Simulation summary

Task: estimate the r2SCAN+D4 result for PtSeS (space group #160).
Answer: shear modulus 23 GPa and Young's modulus 59 GPa

Q: What does r2SCAN+rVV10 with independent particles and HSE06's gap, where absorption reaches 1 per μm give for MoI₃ (molybdenum(III) iodide) (space group #59) (remark: by direct transitions alone, 0.16 eV above the indirect gap)?
A: The photon energy at which absorption reaches 1 per μm is 2.69 eV.